First-principles data

Task: estimate the r2SCAN meta-GGA result for Zn5RhSc6 (space group Cmmm, No. 65).
Answer: elastic modulus c44 70.2 GPa, elastic modulus c55 68.9 GPa and elastic modulus c66 32.4 GPa

Q: What does r2SCAN meta-GGA give for AgPd2Y2 (space group P4/mbm, No. 127)?
A: The elastic modulus c11 is 118 GPa, the elastic modulus c12 is 77.9 GPa, the elastic modulus c13 is 76.7 GPa, the elastic modulus c33 is 119 GPa, the elastic modulus c44 is 36.8 GPa and the elastic modulus c66 is 35.2 GPa.

Task: estimate the r2SCAN meta-GGA result for ScPd2Au (space group Pmmn).
Answer: elastic modulus c44 50.5 GPa, elastic modulus c55 32.6 GPa and elastic modulus c66 38.6 GPa

Task: estimate the r2SCAN+U result for VTi2MgO6 (space group R3, No. 146).
Answer: elastic modulus c11 319 GPa, elastic modulus c12 136 GPa, elastic modulus c13 121 GPa, elastic modulus c33 283 GPa, elastic modulus c44 81.8 GPa and elastic modulus c14 7.8 GPa

Task: estimate the r2SCAN meta-GGA result for V3As2 (space group P4/m, No. 83).
Answer: elastic modulus c11 235 GPa, elastic modulus c12 73.8 GPa, elastic modulus c13 54.9 GPa, elastic modulus c33 153 GPa, elastic modulus c44 86.0 GPa and elastic modulus c66 84.0 GPa

Q: What does r2SCAN meta-GGA give for IrZn2MgO6 (space group R3, No. 146)?
A: The elastic modulus c15 is -0.9 GPa.

Q: What does r2SCAN meta-GGA give for Ru3Mn5 (space group Cmmm, No. 65)?
A: The elastic modulus c11 is 218 GPa, the elastic modulus c12 is 140 GPa, the elastic modulus c13 is 121 GPa, the elastic modulus c22 is 220 GPa, the elastic modulus c23 is 115 GPa and the elastic modulus c33 is 237 GPa.

Q: What does r2SCAN meta-GGA give for Pt2MnCr (space group Pmmm, No. 47)?
A: The elastic modulus c44 is 128 GPa, the elastic modulus c55 is 76.4 GPa and the elastic modulus c66 is 127 GPa.